Computed values

the gas-phase abstraction Pt(MeCp)(CH3)3 + Br → Pt(cyclo[C(CH2)CHCHCHCH])(CH3)3 + HBr was studied in transition-state theory with Eckart tunneling on ωB97M-V//ωB97X-D3(BJ) (remark: not checked against measurements), where its log10 of the reaction probability per collision (100 °C, high-pressure limit) equals -6.2, its log10 of the reaction probability per collision (200 °C, high-pressure limit) equals -5.5, its log10 of the reaction probability per collision (300 °C, high-pressure limit) equals -5.1 and its log10 of the reaction probability per collision (400 °C, high-pressure limit) equals -4.8.

An H atom (neighbours Ga at 1.58 Å (which has 4 O); nearest O at 2.46 and 2.54 Å) at an O vacancy holding one H (charge 0; as H on metal; the missing O was bonded to 3 Ga; nearest metals Ga at 1.8 Å, Ga at 2.1 Å, Ga at 2.1 Å, In at 3.2 Å and Ga at 3.4 Å) in indium gallium oxide (amorphous, 1 In per 5 Ga) was studied in HSE06 on r2SCAN geometries (remark: not checked against measurements; a learned potential made the glass; it may ionize in a larger cell; this form is never the stable one in HSE06), where its isotropic ¹H hyperfine coupling equals 63.1 MHz, its principal ¹H hyperfine value (smallest in size) equals 60.3 MHz, its principal ¹H hyperfine value (middle in size) equals 61.6 MHz and its principal ¹H hyperfine value (largest in size) equals 67.4 MHz.

Si2Cl6* on Si-terminated NbSi2(10-12) precovered by CH3* at 6.5 nm⁻² (1.53 nm² cell) was studied in rev-vdW-DF2 (remark: the surface itself rearranges; may include a further rebuilding of the surface), where its Cl-Si bond length within the adsorbate equals 2.05 Å and its Si-Si bond length within the adsorbate equals 2.36 Å.

Within r2SCAN+rVV10, polar orthorhombic (Pca21) HfO2 with Mg on 6.25% of the cation sites and Mo on 6.25% of the cation sites (stress-free, one quasi-random Hf28Mg2Mo2O64 cell) is found to have a density of 9.896 g/cm³ and an effective polar phonon frequency of 302 cm-1.

Within r2SCAN with half a core hole, an O atom (neighbours Ga at 1.91 Å (which has 4 O), Zn at 1.94 Å (4 O), Zn at 1.99 Å (3 O), Zn at 2.13 Å (4 O); 2.28 Å from the defect) at an O vacancy (charge +2; the missing O was bonded to 1 Ga and 3 Zn; nearest metals Zn at 2.2 Å, Zn at 2.3 Å, Zn at 2.3 Å, Ga at 2.7 Å and Zn at 3.2 Å) in amorphous oxide with a metal composition of In:Ga:Zn = 1:1:2 (1 eV broadening, energy scale calibrated to ZnO's measured peak) (remark: such values missed their lab check; a learned potential made the glass) is found to have an onset of the O K-edge absorption (where the cross-section reaches 0.25 Mb) of 532.07 eV, a centroid of the O K-edge absorption (over 528 to 548 eV) of 538.93 eV, a peak energy of the O K-edge absorption (1st of 3 peaks) of 535.8 eV, a peak energy of the O K-edge absorption (2nd of 3 peaks) of 542.0 eV and a peak energy of the O K-edge absorption (3rd of 3 peaks) of 546.6 eV.

A Ge atom (bonded to 5 O at 1.75 to 2.00 Å; 3.3 Å from the defect's centre; 2.9 Å into the amorphous GeO2 from the interface) at interstitial H (charge -1; 0.1 Å into the amorphous GeO2 from the interface) in a stack of Ge(001)–GeO2 interface was studied in HSE06 ΔSCF (remark: atoms' shifts narrowly missed their lab check; one small model of the interface; includes a wider rearrangement of the stack; atoms move off their sites; includes this model's interface dipole), where its core-level Ge 2p binding-energy shift (relative to the mean line inside the Ge without the defect) equals 1.62 eV.

Within r2SCAN meta-GGA, a Ga atom (neighbours O at 1.80, 1.80, 1.81 and 1.97 Å; nearest metal In at 3.00 Å; 2.84 Å from the defect) at an O vacancy (charge +2; the missing O was bonded to 1 In and 2 Ga; nearest metals Ga at 2.0 Å, In at 2.6 Å, Zn at 2.8 Å, Ga at 2.8 Å and Ga at 3.2 Å) in low-density a-InGaZnO4 model with ρ = 5.24 g·cm⁻³ (remark: such values missed their lab check; a learned potential made the glass; includes a lasting rearrangement of the glass) is found to have a quadrupole coupling C_Q of ⁷¹Ga of 31.0 MHz and a field-gradient asymmetry η of 0.18.

Within rev-vdW-DF2//r2SCAN+rVV10, the reaction SiH2Cl* → SiH2* + Cl* (decomposition of an adsorbed fragment; the group's Cl moves to a surface Si atom that is three or more bonds from its site, and its Si atom bonds to a surface Si atom that is two bonds from its site) at the two atoms of one dimer (Si-SiH2Cl and Si-Cl) on otherwise clean 2×1 surface of fully strained Si0.5Ge0.5(001) on Si, in-plane strain −2.0% (2.36 nm² cell) (remark: r2SCAN+rVV10 missed its lab check on barriers; a state with two lone dangling bonds may have a lower, spin-polarized form; one random arrangement of the alloy; the reference surface relaxed to a lower form) is found to have an activation barrier of 0.55 eV and a reverse barrier of 0.84 eV.

Within r2SCAN+rVV10, KTaO3 (perovskite, 8 f.u. cell, 6 Na in place of K) (one quasi-random cell, stress-free, space group P42mc) (remark: not checked against measurements) is found to have an effective coordination number of K of 10.9, a largest displacement of K from its ideal site of 0.07 Å, a mean bond length of Ta of 1.981 Å, a shortest bond of Ta of 1.968 Å, an effective coordination number of Ta of 6 and a largest displacement of Ta from its ideal site of 0.03 Å.

Within binary-encounter-Bethe (BEB) theory on Hartree-Fock orbitals with an ωB97M-V threshold, gaseous Co(NMe2) (name: (dimethylamido)cobalt) (remark: not checked against measurements; its ionization threshold is unsure; a ground state's spin is unsure; spin-contaminated) is found to have an electron-impact ionization rate coefficient (Maxwellian electrons, kT = 2 eV) of 7.4e-16 m³/s, an electron-impact ionization rate coefficient (Maxwellian electrons, kT = 3 eV) of 4e-15 m³/s and an electron-impact ionization rate coefficient (Maxwellian electrons, kT = 5 eV) of 2e-14 m³/s.

Within PBEsol ΔSCF on r2SCAN+rVV10 geometries, a surface N atom (bonded to H and Si, and to Si of the adsorbate; donating an H bond to N; 0.1 Å below the adsorbate-free surface's top heavy atom) beside the adsorbed product of the step N-H* + SiH2Cl2 → N-SiH2Cl* + HCl on Si(100)-(2×1) with every dimer capped by one NH2 and one H, the NH2 groups aligned on one side of the row (coverage 0.85 per nm²) (remark: its lab check passed, but had no case like this; the product may have lower forms) is found to have a core-level N 1s binding energy (from the vacuum level of the adsorbate-free surface, calibrated to one measured line) of 402.09 eV.

Within RPBE//rev-vdW-DF2, the reaction Ru(CH3C(O)CHC(CH2)O)(acac)2* → Ru(acac)2* + CH3C(O)CHC(CH2)O* on Al/Ru-terminated RuAl(110) (acac: acetylacetonate) (remark: this method puts whole depositions too far uphill) is found to have a reaction energy (each species adsorbed separately) of -0.42 eV.

Within r2SCAN with a full core hole, an O atom (neighbours Ga at 1.86 Å (which has 4 O), Ga at 1.88 Å (4 O), Zn at 1.95 Å (4 O); 2.94 Å from the defect) at an O vacancy (charge +2; the missing O was bonded to 2 Ga and 1 Zn; nearest metals Ga at 2.3 Å, Ga at 2.5 Å, Ga at 2.6 Å, Zn at 3.1 Å and Ga at 3.4 Å) in amorphous Ga-Zn oxide (Ga:Zn = 2:1) (1 eV broadening, energy scale calibrated to ZnO's measured peak) (remark: not checked against measurements; a learned potential made the glass) is found to have a peak cross-section of the O K-edge absorption (1st of 3 peaks) of 1.01 Mb, a peak cross-section of the O K-edge absorption (2nd of 3 peaks) of 0.83 Mb and a peak cross-section of the O K-edge absorption (3rd of 3 peaks) of 1.00 Mb.

the gas-phase dissociation NiH(iPr-amd)⁺ → NiH⁺ + iPr-amd (iPr-amd: N,N'-diisopropylacetamidinato) was studied in ωB97M-V//ωB97X-D3(BJ) (remark: not checked against measurements; a ground state's spin is unsure), where its dissociation energy at 0 K equals 4.29 eV.

Within r2SCAN ΔSCF, an In atom (neighbours O at 2.11, 2.14, 2.25, 2.30 and 2.47 Å; H at 1.84 Å; nearest metal In at 3.15 Å; 1.84 Å from the defect) at an O vacancy with one H 2.1 Å away (charge -1; as H on metal; the missing O was bonded to 3 In and 1 Zn; the metals nearest to the vacant site are Zn at 1.7 Å, In at 1.7 Å, In at 2.1 Å, In at 2.6 Å and Zn at 3.6 Å) in amorphous oxide with a metal composition of In:Ga:Zn = 2:1:2 (remark: not checked against measurements; a learned potential made the glass; it may ionize in a larger cell; metals trap two of the electrons, and in HSE06 such forms are almost never as stable as charge +1; without the cell's charged background, about 0.2 eV higher per unit of positive charge) is found to have a core-level In 3d binding-energy shift (relative to its element's mean in the defect-free film) of -0.26 eV.

Sn4/4H-SiC(0001):H (one H on each top-layer Si) (lowest heaped or upright form) was studied in r2SCAN+rVV10, where its shortest Sn-Sn distance within the cluster equals 2.82 Å, its shortest distance to a surface H atom equals 3.19 Å, its net Bader charge on the cluster equals 0.04 e, its net Hirshfeld spin moment on the cluster equals 0.0 μB and its adhesion energy against the free cluster frozen in this shape (positive if bound) equals 0.30 eV.

the dissociation of adsorbed N2O to adsorbed N2 and O on Mo(110) with 2.3 preadsorbed acetylacetonate ligands per nm² (1.75 nm² cell, acac: acetylacetonate) was studied in optB88-vdW//rev-vdW-DF2 (remark: the same calculation in rev-vdW-DF2 missed its lab check on clean surfaces' barriers; the layer has a lower arrangement that the search missed; the layer rearranges into a higher form than its reference, and a lower one may exist), where its energy of the transition state relative to the gas-phase reactant equals -2.92 eV.

A Si atom (bonded to 3 Si at 2.32 to 2.36 Å and 1 Ge at 2.39 Å; 3.8 Å from the defect's centre; 7.8 Å into the Si0.75Ge0.25 from the interface) at a Ge vacancy (charge -1; spin moment 1 μB; 7.7 Å into the Si0.75Ge0.25 from the interface) in a stack of SiO2-capped Si0.75Ge0.25(001) pseudomorphically strained to silicon was studied in PBEsol ΔSCF on HSE06 geometries (remark: atoms' shifts narrowly missed their lab check; one small model of the interface; the alloy is an ordered stand-in; the mean of any spin-split line; the frozen core made Si's shifts 12% too large in test molecules), where its core-level Si 2p binding-energy shift (relative to the same atom without the defect) equals -0.49 eV.

Within DFT (PBEsol), the band of the O-H stretch of OH bonded to Hf (the 2nd highest in wavenumber of 3 such; one mode per cell) at the reacting site before the step Hf-O-H* + Ti(OMe)4 → Hf-O-Ti(OMe)3* + MeOH (earlier: HfCl4 binds at O-H and loses Cl as HCl, then H2O replaces the grafted group's Cl with OH, releasing HCl (three times)) on α-cristobalite SiO2(101) with 4.9 single silanols per nm² (1.6 nm² cell) (remark: such values missed their lab check in r2SCAN+rVV10) is found to have a harmonic wavenumber of 3752 cm-1.

The band of the antisymmetric Si-C stretch of CH3 bonded to Si and W (one mode per cell) at the reacting site after the step SiMe3(NMe2) → SiMe3* + NMe2* on W(110) (clean) (1.1 nm² cell) was studied in DFT (PBEsol) (remark: the product may have lower forms), where its mean length of the stretching bonds equals 1.918 Å.

Within HSE06+D3(BJ)//r2SCAN+rVV10, a 4-atom magnesium cluster supported on hydroxylated α-Al2O3(0001) bearing 15.3 bridging OH per square nanometre (lowest form found, unreacted with the surface) (remark: the same calculation in r2SCAN+rVV10 missed its lab check; may include a change of the surface itself) is found to have a binding energy per atom against isolated adatoms (positive if bound) of 0.31 eV, a binding energy per atom against free atoms (positive if bound) of 0.89 eV and an energy to split into adsorbed clusters of 2 and 2 atoms of 1.28 eV.

oxygen diffusion from below toward the Ru(10-11) surface (the most weakly bound atom of an adsorbed layer of 15.1 O atoms/nm² (10 per cell), with the others left on the surface, from its most stable site up to 2.15 Å deep to that on the surface) was studied in r2SCAN+rVV10 + harmonic transition-state theory on rescaled rev-vdW-DF2 geometries and vibrations (remark: not checked against measurements; a lower route may have been missed; the highest saddle may be that of a move along the surface), where its log10 of the rate constant in s⁻¹ (200 °C) equals -1.0, its log10 of the rate constant in s⁻¹ (300 °C) equals 1.5 and its log10 of the rate constant in s⁻¹ (400 °C) equals 3.3.

Within HSE06-D3//r2SCAN+rVV10, BMe3 adsorbed on bare monoclinic HfO2(-111) (coverage 0.76 per nm², intact) (remark: not checked against measurements) is found to have an adsorption energy (negative if bound) of -1.50 eV.

Within HSE06 hybrid DFT, a pair made of fluorine incorporated on the oxygen sublattice and titanium incorporated on the magnesium sublattice in periclase (MgO) (charge 0, spin 3/2, about Cs symmetry, nucleus: Mg with 5 O at 2.03 to 2.13 Å, 2.93 Å from the atom with the most spin, mean of 2 alike) (remark: the isotropic part lacks core polarization) is found to have an isotropic ²⁵Mg hyperfine coupling a of -7.99 MHz and an axial ²⁵Mg hyperfine coupling b (A∥ = a + 2b) of -0.60 MHz.

Within r2SCAN meta-GGA, a Ga atom (bonded to 5 O; 3.06 Å from the defect) at interstitial H (charge -1; as H on metal; nearest metals In at 1.8 Å, Ga at 2.5 Å, Zn at 2.7 Å, In at 3.0 Å and Ga at 3.1 Å) in amorphous oxide with a metal composition of In:Ga:Zn = 3:2:1 (remark: such values missed their lab check; a learned potential made the glass; usually not the lowest form at this charge) is found to have a quadrupole coupling C_Q of ⁷¹Ga of 26.1 MHz and a field-gradient asymmetry η of 0.71.

Cobalt incorporated on the aluminum sublattice in rhombohedral AlLaO3 (net spin 1 μB at charge +1 and 0 μB at charge 0) was studied in HSE06 hybrid DFT (remark: such barriers missed their lab check, and real ones can be far lower), where its classical capture barrier from the configuration-coordinate curves (hole capture at charge 0) equals 0.01 eV and its Marcus capture barrier (hole capture at charge 0) equals 0.01 eV.

Within r2SCAN+rVV10 on r2SCAN geometries, an excess Mg atom in non-crystalline WO3 (charge +2, Fermi level at mid-gap, mean over cells' lowest sites) (remark: not checked against measurements; a learned potential made the glass) is found to have a solution energy (against bulk Mg) of -6.77 eV and a solution energy (against a free Mg atom) of -8.58 eV.

The band of the symmetric Si-C stretch of CH3 bonded to Si (mixed with the Al-N stretch of N bonded to three Al and Si; skeletal bend at Al bonded to four N; the higher in wavenumber of 2 such; one mode per cell) at the reacting site after the step SiMe3(NMe2) → SiMe3* + NMe2* on bare AlN(10-10) (0.9 nm² cell) was studied in rev-vdW-DF2 (remark: not checked against measurements; the product may have lower forms; less sure, as it couples to atoms that were held), where its infrared intensity (per cell, field normal to the surface) equals 0.1 km/mol.

A Zn atom (bonded to 4 O; 2.81 Å from the defect) at interstitial H (charge -1; as H on metal; nearest metals Zn at 1.5 Å, Zn at 2.0 Å, Zn at 2.7 Å, Zn at 2.8 Å and Zn at 3.0 Å) in amorphous Ga-Zn oxide (Ga:Zn = 1:5) was studied in r2SCAN meta-GGA (remark: such values missed their lab check; a learned potential made the glass; usually not the lowest form at this charge), where its quadrupole coupling C_Q of ⁶⁷Zn equals -7.4 MHz and its field-gradient asymmetry η equals 0.76.

Within PBE0-D3(BJ)/SMD//B3LYP-D4, the aqueous cleavage of the Si-N bond of Si(OPO(OH)2)(OH)2-NHSiH3 (a cluster model of nitride in phosphoric acid) by HF with H3PO4 (3 further explicit waters, etchant at 1 mol/L, its parts already together, associative path) (remark: this method missed its lab check) is found to have a Gibbs energy of the reactant complex relative to the separated reactants (25 °C) of -14.6 kJ/mol, a Gibbs energy of the first transition state relative to the separated reactants (Si-O forms, 25 °C) of 15.9 kJ/mol, a Gibbs energy of the first intermediate relative to the separated reactants (adduct, 25 °C) of -19.7 kJ/mol, a Gibbs energy of the second transition state relative to the separated reactants (Si-F forms and H transfer, 25 °C) of 12.7 kJ/mol, a Gibbs energy of the second intermediate relative to the separated reactants (adduct, 25 °C) of -43.8 kJ/mol and a Gibbs energy of the third transition state relative to the separated reactants (Si-O breaks, 25 °C) of 3.6 kJ/mol.

Within r2SCAN+rVV10, a free-standing (110) film of 8 cation layers cut from monoclinic (P21/c) Hf0.5Zr0.5O2 (Hf and Zr in alternate planes, with 3 HF taken up on each face per 38 Å² cell) (remark: not checked against measurements; sensitive to the arrangement of H) is found to have a mean cation Bader charge in cation layer 1 (counted from the face with the higher vacuum level) of 2.71 e, a mean cation Bader charge in cation layer 2 (counted from the face with the higher vacuum level) of 2.68 e, a mean cation Bader charge in cation layer 3 (counted from the face with the higher vacuum level) of 2.67 e, a mean cation Bader charge in cation layer 4 (counted from the face with the higher vacuum level) of 2.67 e, a mean cation Bader charge in cation layer 5 (counted from the face with the higher vacuum level) of 2.67 e and a mean cation Bader charge in cation layer 6 (counted from the face with the higher vacuum level) of 2.66 e.

The etch step (*Ge)3GeF + H2O(g) + H2O(g) → (*Ge)3Ge(OH) + HF(g) + H2O(g) (H2O replacing F, with a second H2O as the proton's relay) on Ge(111), with one F on each top Ge atom (1.25 nm² cell) was studied in RPBE//r2SCAN+rVV10 (remark: not checked against measurements), where its co-adsorption energy of both molecules before reaction (negative if bound) equals -0.19 eV, its reaction energy (from the separated reactants to the separated products) equals 0.19 eV, its reaction energy (from the separated reactants to the adsorbed products, before desorption) equals -0.16 eV and its desorption energy of both gaseous products equals 0.35 eV.